| Crystal | Space group | Case | Functional | Remark | Result | experiment |
|---|---|---|---|---|---|---|
| La2AlSi2 | Immm, orthorhombic | - | r²SCAN+rVV10 | - | formation enthalpy -0.70 eV per atom | - |
| ordered CaMgSi0.5Ge0.5 | Pmc2_1, orthorhombic | lattice fixed to that of Sr2Mg2SiGe | PBEsol | - | calculated electronic band gap 0.00 eV | - |
| CoFeSb | P4/nmm, tetragonal | - | optB86b-vdW | - | magnetic moment 1.28 Bohr magnetons per atom | - |
| Cd3Hg3Se5Te | P3m1, trigonal | (10-10) plane strained biaxially by -1.5%, remaining dimensions unchanged | r²SCAN | - | E(ε) − E(0) 4.646 meV atom⁻¹; half-trace of the in-plane stress tensor (compression negative) -1.710 GPa | - |
| ordered HgSe0.375Te0.625 | P3m1, trigonal | - | PET-OMAD-S (machine-learned potential) | - | mean atomic volume 32.4 Å3/atom | - |
| MgGeN2 | R3m | +0.5% uniaxial strain along [0001] | PET-MAD-S 1.6 (machine-learned potential) | without LO-TO splitting | maximum zone-center phonon frequency (no LO-TO splitting) 848 cm^-1 | - |
| ordered GaAs0.6Sb0.4 | I-4m2, tetragonal | - | PBEsol | without LO-TO splitting | maximum zone-center phonon frequency (no LO-TO splitting) 255 cm^-1 | - |
| ordered Cs0.8K0.2Cl0.2I0.8 | Immm, orthorhombic | - | HSE06 | - | calculated electronic band gap 4.85 eV | - |
| ordered Ge0.1Sn0.9 | R3m, rhombohedral | (0001)-plane biaxial strain: +3% | SevenNet-l3i5 (machine-learned potential) | - | wavenumber of the lowest-lying optical phonon at the Brillouin zone centre (negative if imaginary) 18.37 cm^-1 | - |
| coesite (SiO2) | C2/c, monoclinic | (100)-plane biaxial strain: -1.2% | r²SCAN | - | first-shell Si bond distance (max.) 1.620 Å; relative change in the (100) interplanar spacing 0.616 % | - |
| ZnSe | R3m, rhombohedral | (0001)-plane biaxial strain: -2% | r²SCAN | - | calculated electronic band gap 1.90 eV | unstrained ZnSe (F-43m): band gap = 2.71 eV (298 K) |
| WAs2 | C2/m | -1.2% biaxial strain in the (010) plane | PBEsol | - | wavenumber of the lowest-lying optical phonon at the Brillouin zone centre (negative if imaginary) 122.0 cm^-1 | - |
| ordered HgSn0.5Si0.5P2 | I-4, tetragonal | - | vdW-DF-C09 | - | mean atomic volume 23.2 Å3/atom | - |
| CdY4Se7 | Cm, monoclinic | - | r²SCAN | - | hole effective mass mh* harmonically averaged over directions 0.538 mₑ; arithmetic mean of the Voigt and Reuss shear moduli 30.07 GPa; isotropic Young's modulus in the Voigt–Reuss–Hill (VRH) scheme 78.45 GPa; polycrystalline Poisson's ratio ν (Hill average) 0.305; longitudinal sound speed in the polycrystalline material 4.412 km/s | - |
| CH2N4 | P1, triclinic | at a pressure of 4 GPa | rVV10 | - | first-shell N bond distance (max.) 1.365 Å; change in cell volume -14.58 % | - |
| Rh2CuAl4 | P4/mmm, tetragonal | - | r²SCAN | - | ρ 6.134 g/cm3; average nearest-neighbor distance 2.536 Å; length of lattice vector a 4.165 Å; unit-cell edge length c 5.887 Å; mean bond length between the Rh site and its 8 nearest neighbours 2.551 Å | - |